DFT results

| Crystal | Case | Theory | Remark | ΔETS relative to the clean surface (gas-phase reference for both) [eV] |
|---|---|---|---|---|
| Rh(CH2CHCH2)(CO)2(a) → Rh(CO)2(a) + CH2CHCH2(a) on Rh(211) precovered with 7.5 × 10¹⁴ NH/cm² | A = 1.07 nm² | RPBE//rev-vdW-DF2 | the layer rearranges into a higher form than its reference, and a lower one may exist; the clean surface's value is doubtful | 2.75 |
| reaction Ir(C2H4)2(acac)* → Ir(C2H4)2* + acac* on Ir(111) precovered with 2.5 acac per nm² | 1.61 nm² cell, acac: acetylacetonate | r²SCAN+rVV10//rev-vdW-DF2 | the same calculation in rev-vdW-DF2 missed its lab check on clean surfaces' barriers; the barrier may be far too high, as the path may not begin at the reactant's lowest pose; it binds differently on the clean surface | 2.62 |
| the reaction Ru(cod)(CO)3* → Ru(cod)(CO)2* + CO* on Ru(0001) precovered with 10.1 H per nm² | 1.59 nm² cell, cod: 1,5-cyclooctadiene | RPBE//rev-vdW-DF2 | the search may have missed a lower arrangement of the layer; the clean surface's value is doubtful; the top lies below the separated reactants or products | 0.80 |
| the reaction N2H4* → NH2NH* + H* on Mo(110) precovered with 2.3 acac per nm² | 1.75 nm² cell, acac: acetylacetonate | rev-vdW-DF2 | this method missed its lab check on clean surfaces' barriers; the layer has a lower arrangement that the search missed; the clean surface's cell may differ in width | 0.36 |